Simulation summary

crystal; symmetry; case; functional; remark; result
In₃AlO₆; R3̄, #148; vacancy on the O sublattice, Wyck. 18f, x/a = 0.02, y/b = 0.2, z/c = 0.4; DD-RSH-CAM; further charges may be stable; "double donor level (1+/2+) above E_v 3.65 eV; double donor level (1+/2+) below E_c 0.90 eV; donor level (0/1+) above E_v 3.69 eV; donor ionization energy (0/1+) 0.85 eV"
Cu₂GeTe₃ (copper germanium telluride); Imm2, #44; Mn as a dilute alloying solute; r2SCAN+rVV10; it replaces Ge; "enthalpy of solution at saturation 0.19 eV; volume change ΔV -2.5 Å³ per solute atom; magnetic moment of the solute atom 4.2 μ_B"
Sr₂TiO₃F₂; P4/nmm, #129; O-on-F antisite, crystallographic site 2c, frac. coords. [0.25, 0.25, 0.56]; r2SCAN with HSE06 band edges; further charges may be stable; "acceptor ionization energy (1−/0) 0.93 eV; acceptor level (1−/0) below E_c 3.03 eV"
LuScS₂Cl₂; Pmm2, #25; -; r2SCAN+rVV10; -; "calculated band gap of the monolayer 2.52 eV; calculated smallest direct gap of the isolated layer 2.64 eV"
Si (elemental silicon); -; interstitial Fe atom complexed with a substitutional Au impurity; r²SCAN; -; "binding energy for Au_Si (q = 0) + Feᵢ (q = +1) → (Au_Si-Feᵢ) (q = +1) (positive means attraction) 0.91 eV; binding energy for Au_Si (q = -1) + Feᵢ (q = +1) → (Au_Si-Feᵢ) (q = 0) (positive means attraction) 1.17 eV; binding energy for Au_Si (q = -1) + Feᵢ (q = 0) → (Au_Si-Feᵢ) (q = -1) (positive means attraction) 0.70 eV"
HoFeC₂; Amm2, #38; neutral vacancy on the Ho sublattice, Ho-rich chemical potentials; r²SCAN; -; energy of formation 4.6 eV
Ba₅Ag₂; C2/c, #15; (110) surface plane, terminated by Ba over Ag; r²SCAN; -; mean in-plane tensile surface stress 0.2 N/m
InGaZnO₄ (indium gallium zinc oxide); P2/m, #10; vacancy on the Zn sublattice complexed with Al replacing Zn, compositionally ordered alloy; HSE; "the host may rearrange around Al_Zn–v_Zn(+2); a lower state of Al_Zn–v_Zn(+2) may be missing"; "metastable double donor level (1+/2+) above E_v 1.01 eV; metastable double donor level (1+/2+) below E_c 1.97 eV"
BaZn₂(PO₄)₂; P2₁/c, #14; Ba self-interstitial; r2SCAN with HSE06 band edges; further charges may be stable; "unpaired electron count at charge +2 0.00; unpaired electron count at charge +1 1"
Pb₀.₈₆₇Ru₀.₁₃₃Te; Fm3̄m, #225; random solid solution; r2SCAN+rVV10; -; "average nearest-neighbor distance d(Pb–Te) 3.25 Å; average nearest-neighbor distance d(Ru–Te) 2.82 Å"
NbSbF₁₀; P1̄, #2; (001) surface plane, terminated by F over F and F; r2SCAN+rVV10; -; mean in-plane tensile surface stress 0.0 N/m
Sr2NF; Fd-3m; La on Sr's site, in the growth that favours it most; r2SCAN with HSE06 band edges; -; defect formation energy ΔH_D,q (q = +1, E_F = E_V) -1.72 eV
Cu₂CdGeTe₂Se₂; Fmm2, #42; vacancy on the Se sublattice, growth conditions most conducive to defect formation; r2SCAN+rVV10 with HSE06 band edges; further charges may be stable; defect formation energy ΔH_D,q (q = 0, E_F = E_V) 1.74 eV
Ba₂YAlSe₅; P1̄, #2; N replacing Se, 2i site, fractional coordinates 0.21, 0.41, 0.93, growth regime where this defect forms most readily; r2SCAN+rVV10 with HSE06 band edges; further charges may be stable; "defect formation energy ΔH_D,q (q = +1, E_F = E_V) 2.79 eV; defect formation energy ΔH_D,q (q = -1, E_F = E_V) 4.18 eV"
Mg₆GeO₈; Fm3̄m, #225; (100) surface plane, terminated by O over Mg₄O₂, from the bulk band edges; HSE; -; valence band maximum below the vacuum level 6.7 eV
Cd4TeSe3; Pmm2; interstitial H; r2SCAN+rVV10 with HSE06 band edges; further charges may be stable; "transition level (1−/1+) above E_v 1.17 eV; transition level (1−/1+) below E_c 0.11 eV"
Sm₂CoScO₆; P2₁/c, #14; Mg replacing Sc; r2SCAN with HSE06 band edges; further charges may be stable; "zero-phonon line (ZPL) for electron capture at q = 0 3.65 eV; relaxation energy E_rel (electron capture, initial charge 0) 0.60 eV; mean energy of the phonons coupled to electron capture by a center of charge 0 74 meV; lower bound on the HR factor for electron capture at charge 0 8.0; classical ΔE_b for nonradiative electron capture at charge 0 3.90 eV; PL peak position for radiative electron capture by the 0 charge state 3.05 eV"
kyanite (Al2SiO5); P-1; Mg on Al's site, site 2i at 0.45 0.7 0.7; r2SCAN with HSE06 band edges; further charges may be stable; free-to-bound emission linewidth at 300 K (electron capture in charge state 0) 0.86 eV
Sr₃Sn₂O₇; Cmcm, #63; (111) surface plane, terminated by O over Sr, from the bulk band edges; HSE; -; valence band maximum below the vacuum level 5.9 eV
ScRhSi₂; Pnma, #62; (100) surface plane, terminated by Si (out of ScSi) over Sc (out of ScSi), Rh, Si, Si, Rh and ScSi; r²SCAN; -; change in distance of the outermost Si atoms from the slab midplane on relaxation -0.22 Å
α-aluminium oxide; -; Fe replacing Al; PBE0; -; "double donor level (1+/2+) above E_v 0.94 eV; donor level (0/1+) above E_v 1.49 eV; acceptor ionization energy (1−/0) 4.63 eV; double acceptor level (2−/1−) above E_v 7.93 eV"
Ba3Si6O12N2; P-3; (10-10) surface, ending in Si over O; r²SCAN; -; surface formation energy 1.4 J/m^2
Ba₂LaSbO₆; R3̄, #148; Zr replacing La; HSE; -; "transition level (1−/1+) above E_v 4.24 eV; transition level (1−/1+) below E_c 1.61 eV; transition level (3−/1−) above E_v 4.29 eV; transition level (3−/1−) below E_c 1.57 eV"
Re3S4Br; P21/c; (001) surface, ending in Br over S, ReS2 and 2 Re; r²SCAN; -; change in distance of the outermost Br atoms from the slab midplane on relaxation -0.20 Å
Er₃FeSi₃; C2/m, #12; (201̄) surface plane, terminated by Er over Er₂Si; r²SCAN; -; surface formation energy 1.1 J/m^2
Zn₃BeSe₄; P4̄3m, #215; hole self-trapping; r²SCAN; no self-trapped carrier was found; self-trapping energy 0.00 eV
calcite-type scandium orthoborate; -; Si replacing B; DD-RSH-CAM; -; "donor level (0/1+) above E_v 6.13 eV; donor ionization energy (0/1+) 2.25 eV; acceptor ionization energy (1−/0) 6.34 eV; acceptor level (1−/0) below E_c 2.05 eV"
SrHgPb; P6₃mc, #186; (101̄2) surface plane, terminated by a half layer of Hg over Pb and 2 Sr; r²SCAN; -; WF 3.2 eV
GaAl₃N₄; P4̄3m, #215; interstitial H atom, growth conditions most conducive to defect formation; r2SCAN with HSE06 band edges; -; "defect formation energy ΔH_D,q (q = +1, E_F = E_V) -0.34 eV; defect formation energy ΔH_D,q (q = 0, E_F = E_V) 3.62 eV; defect formation energy ΔH_D,q (q = -1, E_F = E_V) 5.81 eV"
hafnon (hafnium orthosilicate); -; F replacing O complexed with B replacing Si; HSE; the host may rearrange around F_O(-1); binding energy for E_F at the CBM (positive means attraction) -0.35 eV
tetragonal WSi2; I4/mmm; dilute B solute on Si's site; r²SCAN; -; "enthalpy of solution at saturation 1.57 eV; volume change ΔV -5.2 Å³ per solute atom"
L21 Ir₂MnGa; -; (111) surface plane, terminated by a half layer of Ga over Ir; r²SCAN; -; WF 4.9 eV